Computed values

Within HSE06, CsLiZnSe₂ (space group No. 119) is found to have a theoretical band gap of 3.1 eV.
Within DD-RSH-CAM with spin-orbit coupling, InOI (space group No. 59) is found to have a theoretical band gap of 2.5 eV.
Within HSE06+D3, WMoTe4 (space group P-6m2) is found to have a theoretical band gap of 1.0 eV.
YBiCu₂S₄ (space group No. 156) was studied in r2SCAN, where its theoretical band gap equals 0.8 eV.
Within HSE06, Ca(N3)2 (space group Ccce) is found to have a theoretical band gap of 4.3 eV.
Within HSE06, LiInSnTe₄ (space group No. 82) is found to have a theoretical band gap of 1.6 eV.
K₂Cu₂HfTe₄ (space group No. 21) was studied in HSE06, where its theoretical band gap equals 1.9 eV.
Within HSE06, Sr₂ScTaO₆ (space group No. 12) is found to have a theoretical band gap of 5.0 eV.
Within r2SCAN+rVV10, KUO₂(BO₃) (space group No. 1) (NSP calculation) is found to have a theoretical band gap of 2.4 eV.
Within HSE06, MgZrN2 (space group R-3m) is found to have a theoretical band gap of 2.0 eV.
LiAu2Bi (space group Cmcm) was studied in r2SCAN, where its theoretical band gap equals 0.0 eV.
Within HSE06, LaGaSe2 (space group R-3m) is found to have a theoretical band gap of 1.4 eV.